DFT results

With r²SCAN, we obtain for a (0001) slab of hexagonal Sr3Co(CN)3 [P6_3/m] (top layer Sr3Co(CN)3, then Sr3Co(CN)3) a shift of the outer Sr atoms toward the vacuum, relative to the slab midplane of -0.09 angstrom, a shift of the outer Co atoms toward the vacuum, relative to the slab midplane of -0.12 angstrom, a shift of the outer C atoms toward the vacuum, relative to the slab midplane of 0.05 angstrom and a shift of the outer N atoms toward the vacuum, relative to the slab midplane of 0.03 angstrom.

With r2SCAN+U, we obtain for a (010) slab of Co3(BO3)2 kotoite (top layer O, then half a layer of B, 2 O and 3 Co) a shift of the outer O atoms toward the vacuum, relative to the slab midplane of -0.09 angstrom.

With r2SCAN+rVV10, we obtain for the (100) surface of HfSe3 [P21/m] (ending in Se over Se and Hf) a shift of the outer Se atoms toward the vacuum, relative to the slab midplane of 0.15 angstrom.

Calculations on the (001) surface of CaBi2O5 [Cmcm] (ending in half a plane of CaO over O) with r²SCAN yield a shift of the outer Ca atoms toward the vacuum, relative to the slab midplane of -0.35 angstrom and a shift of the outer O atoms toward the vacuum, relative to the slab midplane of -0.48 angstrom.

With r²SCAN, we obtain for the (001) surface of La3BCCl3 [P21/m] (ending in LaCl over Cl) a shift of the outer La atoms toward the vacuum, relative to the slab midplane of -0.14 angstrom and a shift of the outer Cl atoms toward the vacuum, relative to the slab midplane of 0.02 angstrom.

Calculations on a (10-1) slab of monoclinic Y3PTe2 [C2/m] (top layer Y, then YPTe2) with r2SCAN+rVV10 yield a shift of the outer Y atoms toward the vacuum, relative to the slab midplane of -0.35 angstrom.

Calculations on a (110) slab of C15 UMn2 (top layer half a layer of Mn, then UMn) with r²SCAN yield a shift of the outer Mn atoms toward the vacuum, relative to the slab midplane of 0.05 angstrom.

With r²SCAN, we obtain for a (10-10) slab of C14 Laves phase NbFe2 [P6_3/mmc] (top layer Nb2Fe, then 2 Fe) a shift of the outer Nb atoms toward the vacuum, relative to the slab midplane of -0.19 angstrom and a shift of the outer Fe atoms toward the vacuum, relative to the slab midplane of 0.08 angstrom.

Calculations on a (211) slab of bcc Ba (top layer Ba, then Ba) with r²SCAN yield a shift of the outer Ba atoms toward the vacuum, relative to the slab midplane of -0.13 angstrom.

Calculations on a (0001) slab of trigonal Bi4In2S9 [P-3c1] (top layer Bi, then 3 S and In) with r2SCAN+rVV10 yield a shift of the outer Bi atoms toward the vacuum, relative to the slab midplane of -0.31 angstrom.

With r2SCAN+U, we obtain for the (001) surface of BiMnGeO5 [C2/c] (ending in half a plane of Mn over O) a shift of the outer Mn atoms toward the vacuum, relative to the slab midplane of -1.79 angstrom.

Calculations on the (100) surface of Er5Mg24 [I-43m] (ending in 2 Mg over 2 Er) with r²SCAN yield a shift of the outer Mg atoms toward the vacuum, relative to the slab midplane of 0.04 angstrom.

Calculations on a (100) slab of monoclinic Sb2O5 [C2/c] (top layer O, then Sb) with r²SCAN yield a shift of the outer O atoms toward the vacuum, relative to the slab midplane of 0.08 angstrom.

With r2SCAN+rVV10, we obtain for a (001) slab of monoclinic YCI [C2/m] (top layer I, then Y) a shift of the outer I atoms toward the vacuum, relative to the slab midplane of 0.00 angstrom.

Calculations on a (201) slab of cubic YSc3O6 [Ia-3] (top layer O, then ScO, Sc and 4 O) with r²SCAN yield a shift of the outer O atoms toward the vacuum, relative to the slab midplane of 0.01 angstrom.

With r²SCAN, we obtain for a (001) slab of tetragonal Ru3Si [P4/mmm] (top layer half a layer of Si, then Ru) a shift of the outer Si atoms toward the vacuum, relative to the slab midplane of -0.27 angstrom.